Simulation summary

compound; symmetry; functional; remark; calculated band gap [eV]
C12H24AgI3S6; C2/m; HSE06; -; 2.03
Rb2Nb3Cl9; C2/m; HSE06; -; 1.54
C28H40B2N8Ni; P-1; HSE06; -; 4.67
FeCo5Ni12; Cmmm; r2SCAN; -; 0.00
HgTlNaF6; P42nm; r2SCAN; -; 2.21
CuDy2B8O16; P21/c; HSE06; 4f levels left out; 4.58
V4Zn4Cs2O15; C2/c; r2SCAN; -; 3.59
C5HF4N; Pnma; r²SCAN+rVV10; -; 3.94